Simulation summary

* trimethyl(pyrrolidino)silane adsorbed on bare α-MoO3(010), associative (non-dissociative) adsorption at 0.77 nm⁻²: rev-vdW-DF2//r2SCAN+rVV10 (remark: not checked against measurements; the gap nearly closes, so it's sensitive to the cell and method; at best metastable, as a reacted form is lower in r2SCAN+rVV10) binding energy to the surface (negative if bound) -0.90 eV
* HfCp2Cl2 adsorbed on bare Mo(110), associative (non-dissociative) adsorption at 0.89 nm⁻²: rev-vdW-DF2 (remark: the same calculation in r2SCAN+rVV10 missed its lab check; at best metastable, as a reacted form is lower in r2SCAN+rVV10) binding energy to the surface (negative if bound) -2.12 eV
* NbCl5 adsorbed on H-terminated Si(100)-(2×1) with one H per dimer atom, associative (non-dissociative) adsorption at 0.85 nm⁻²: RPBE-D3//r2SCAN+rVV10 (remark: not checked against measurements) binding energy to the surface (negative if bound) -0.67 eV
* HCl on AlN(0001) carrying F at a 3:4 ratio to the top Al atoms, associative (non-dissociative) adsorption at 1.00 nm⁻²: ωB97M-V//r2SCAN+rVV10 (remark: not checked against measurements; the slab has an unscreened polarization field; at best metastable, as a reacted form is lower in r2SCAN+rVV10; a bond of the surface opens) binding energy to the surface (negative if bound) -1.02 eV
* AlCl3 adsorbed on Rh(211): r2SCAN+rVV10//rev-vdW-DF2 (remark: the same calculation in rev-vdW-DF2 missed its lab check; some starts fell apart, so it may be short-lived; the slab's lower magnetic state isn't used) ΔE_ads (negative for stable adsorption) -3.55 eV, formation energy with Al(s), HCl(g) and H2(g) as reference states -6.67 eV
* PhSH adsorbed on dried amorphous SiO2, with strained, exposed Si and 1.4 free OH per nm², associative (non-dissociative) adsorption at 0.69 nm⁻²: RPBE-D3//r2SCAN+rVV10 (remark: the same calculation in r2SCAN+rVV10 missed its lab check; one small patch, and a learned potential made the glass; the surface is metastable, as it has a lower form) binding energy to the surface (negative if bound) -1.02 eV
* Hf(OMe)4 adsorbed on hydroxylated monoclinic HfO2(-111), with 2.3 terminal OH and 2.3 bridging OH per nm², associative (non-dissociative) adsorption at 0.76 nm⁻²: r2SCAN+rVV10 (remark: not checked against measurements; counts from the monomer, though the vapour can be largely dimers; a bond of the surface opens) binding energy to the surface (negative if bound) -4.29 eV
* benzene adsorbed on hydroxylated monoclinic ZrO2(-111), with 4.5 bridging OH per nm², associative (non-dissociative) adsorption at 0.75 nm⁻²: HSE06-D3//r2SCAN+rVV10 (remark: not checked against measurements) binding energy to the surface (negative if bound) -0.92 eV